At the r2SCAN+rVV10 level, C18H14O3 in P-1 shows an electron mass in a direction 5° away from the perpendicular to the b–c plane of 1.2 m_0 and an effective mass of electrons at an angle of 4° to the crystallographic b axis of 3.7 m_0.

At the r2SCAN+rVV10 shifted to the HSE06 gap level, monoclinic K2ZnBr3Cl in P2_1/m, No. 11 shows a threshold energy for direct absorption of 1 per micrometer of 5.15 eV, a calculated absorption onset energy minus bandgap of 0.09 eV, a threshold energy for direct absorption of 10 per micrometer of 5.90 eV, a 589 nm absorption coefficient due to k-conserving transitions of 0.00 per μm and an ideal solar cell efficiency for a 0.5 μm thick absorber with direct absorption only of 0.0 %.